Calculated properties

Q: What does PBEsol ΔSCF on r2SCAN+rVV10 geometries give for a surface Zn atom (bonded to 3 O, and to F of the adsorbate; 1.5 Å below the adsorbate-free surface's top heavy atom) beside intact adsorbed BF3 on hydroxylated wurtzite ZnO(0001), with 5.6 bridging OH per nm² (coverage 0.92 per nm²) (remark: its lab check passed, but had no case like this; the slab has an unscreened polarization field; the slab's own field lowers the top's lines by roughly 0.2 eV against the substrate's; its calibration, in a metal, may not carry over; a bond of the surface opens)?
A: The core-level Zn 2p3/2 binding energy (from the vacuum level of the adsorbate-free surface, calibrated to one measured line) is 1024.42 eV.